Calculations on Ag2Cu2Sn in I4mm with HSE06 hybrid DFT yield an average DOS within approximately ±0.2 eV of the Fermi level of 0.241 states/eV per atom.